DFT results

## monoclinic KLaPdO3 (space group C2/m), -1.6% biaxial strain in the (010) plane
DFT-PBE results
lattice parameter a: 13.29 Å
cell parameter along the b axis: 4.029 Å
c-axis length: 7.504 Å
crystallographic density Dx: 5.701 g/cm^3
average nearest-neighbor distance: 2.194 Å
min. Pd–1NN distance: 2.028 Å

## rhombohedral graphite (carbon) (space group R-3m), -2% biaxial strain in the (0001) plane
rev-vdW-DF2 results
min. optical phonon freq. at Γ (imag. as negative): 847.2 cm-1

## orthorhombic zirconium orthosilicate (ZrSiO4) (space group Pmc21)
DFT-PBEsol results
crystallographic density Dx: 2.959 g/cm^3
average nearest-neighbor distance: 1.754 Å
lattice parameter a: 5.966 Å
cell parameter along the b axis: 8.257 Å
c-axis length: 4.176 Å
Zr-site bond length averaged over the 4 nearest neighbours: 2.023 Å
experiment: ZrSiO4 (zircon, I41/amd): density = 4.7 g/cm³ (298 K)

## zirconium(IV) sulfide (ZrS2), free-standing 2D crystal, -1% biaxial strain in its plane
DFT-PBE results
ionisation energy: 6.4 eV

## TiOsP (space group P-62m), -1% biaxial strain in the (10-10) plane
DFT-r2SCAN results
remark: doubtful: the average over energy may be far from the value at the Fermi level itself, and can even change the other way
N(E) within ~0.2 eV of EF: 0.663 states/eV per atom

## rhombohedral CdZnSi2O6 (space group R3), +4.5% biaxial strain in the (0001) plane, other dimensions held
DFT-r2SCAN results
average nearest-neighbor distance: 1.882 Å
min. Si–1NN distance: 1.788 Å
d_max from Si to its first coordination shell: 1.914 Å

## orthorhombic AsNbO4 (space group Pmn21), -1.2% uniaxial strain along [001]
HSE06@PBE results
calculated band-gap energy: 4.1 eV

## TaSbO5 (space group Pm), at 12 GPa
DFT-r2SCAN results
calculated lowest direct band-gap energy E_dir: 3.669 eV

## tetragonal MnFe2Pt9 (space group P4/mmm)
DFT (LDA) results
magnetic moment: 1.0 Bohr magnetons per atom

## Pt3Hg3ZnSn (space group Pmm2)
DFT (LDA) results
N(E) within ~0.2 eV of EF: 0.318 states/eV per atom

## monoclinic CuSbBr4 (space group P2/m), at 1 GPa
SevenNet-l3i5 (machine-learned potential) results
volume per atom: 29 A^3/atom

## FePt2Ni (space group Pmmm)
DFT-PBEsol results
N(E) within ~0.2 eV of EF: 1.085 states/eV per atom
mean Fermi speed: 3.116 10⁵ m/s
spin polarization near the Fermi level: -28.08 %
largest atomic spin magnetic moment: 2.934 Bohr magnetons

## orthorhombic RbNa5S6 (space group Amm2), +3% biaxial strain in the (010) plane, other dimensions held
DFT-PBEsol results
hole conductivity effective mass (directional harmonic mean): 1.232 m₀

## rhombohedral Sr2BN2Br (space group R-3m), -3% biaxial strain in the (0001) plane
DFT-PBE results
calculated band-gap energy: 2.8 eV

## monoclinic TiMo3C4 (space group C2/m), +1% biaxial strain in the (001) plane, other dimensions held
PET-OMAD-S (machine-learned potential) results
total energy per atom referenced to zero strain: 4.430 meV atom⁻¹
half-trace of the in-plane stress tensor (compression negative): 6.920 GPa

## monoclinic Ge3SiO8 (space group C2/m), +0.75% uniaxial strain along [100]
HSE06@PBE results
calculated band-gap energy: 4.1 eV

## wurtzite ZnS (space group P63mc)
PBE+D3(BJ) results
calculated lowest direct band-gap energy E_dir: 2.224 eV
experiment: band gap = 3.91 eV (2H, 2 K, gap at Gamma)

## Lu2Pb2O7 (space group Fd-3m)
DFT-PBEsol results
calculated band-gap energy: 1.0 eV

## trigonal AuInTe2 (space group P3m1)
DFT-PBEsol results
ΔHf: -0.1 eV per atom

## cinnabar-type mercuric selenide
GW (G0W0 from PBE) results
calculated band-gap energy: 1.7 eV
experiment: HgSe (F-43m): band gap = 0.0 eV (zero-gap material)

## W3MoSi8 (space group C2/m), -2.25% uniaxial strain along [100], other dimensions held
DFT-PBEsol results
calculated band-gap energy: 0.0 eV

## Ga2AlPAs2 (space group Imm2)
DFT-PBEsol results
calculated band-gap energy: 1.1 eV

## rhombohedral GaAl4PAs4 (space group R3m), -2% biaxial strain in the (0001) plane
DFT-PBE results
out-of-plane strain ε⊥ for the (0001) orientation: 0.990 %

## trigonal PtNiAl3 (space group P3m1), +1% biaxial strain in the (0001) plane
DFT-PBE results
N(E) within ~0.2 eV of EF: 0.218 states/eV per atom
total energy per atom referenced to zero strain: 2.592 meV atom⁻¹
half-trace of the in-plane stress tensor (compression negative): 2.792 GPa